α-quartz silicon dioxide [No. 154], hafnium-sulfur pair (HfSi–SO), charge +1, spin 1/2, about C1 symmetry, nucleus: S with 1 Si at 2.13 Å and 1 Hf at 2.74 Å, part of the defect and with the most spin by DD-PBE0 on HSE06 geometries (remark: the isotropic part lacks core polarization) => ³³S Fermi contact hyperfine coupling 27.1 MHz, ³³S axial hyperfine coupling constant b (where A∥ = a + 2b) 85.2 MHz